formula & space group & functional & magnitude of the Zr quadrupole coupling constant [MHz] & highest ν$_{NQR}$(Zr) [MHz] & electric field gradient V$_{zz}$ at Fe [×10²¹ V/m²] & EFG asymmetry parameter η at the Fe site \\
\hline
HfZrFe & C2/m & r2SCAN & 16.6 & 4.90 & -4.21 & 0.36 \\